When LaSc2In in P4/mmm is calculated with GGA-PBEsol, the formation enthalpy is -0.2 eV atom⁻¹.

We ran HSE on ordered Ga₀.₅Al₀.₅P₀.₇₅Sb₀.₂₅ in R3m, rhombohedral and found that its computed band gap Eg is 0.8 eV.

We ran MS2 on CuAl₂AsS₂ in I-4m2, tetragonal and found that its computed Eg (direct) is 1.190 eV.

We ran r²SCAN+D3(BJ)-ATM on SrTaF₇ in P2₁/m, monoclinic and found that its formation enthalpy is -3.8 eV atom⁻¹.